First-principles data

[DFT-PBEsol] Cs2Na2Mg4As3P (I4mm), at 2 GPa (remark: doubtful): static relative permittivity = 13.7
[DFT (r2SCAN)] Rb4SiCN4 (C2/m): static relative permittivity = 7.7
[r2SCAN+D4] tetragonal NaLiSrSiO4 (I-4), biaxially strained by -3% in the (001) plane, cell otherwise fixed: static relative permittivity = 7.7
[DFT-PBEsol] CaSiTeO6 (P-6c2), +4.5% uniaxial strain along [0001]: static relative permittivity = 10.3
[DFT-PBEsol] tetragonal strontium chromate (I41/amd): static relative permittivity = 7.5
[DFT (r2SCAN)] SbAsN6 (R3) (remark: doubtful): static relative permittivity = 13.2
[DFT (r2SCAN)] orthorhombic YGaAl3N5 (Imm2): static relative permittivity = 10.2
[DFT-PBEsol] B5N4As (I-4): static relative permittivity = 8.3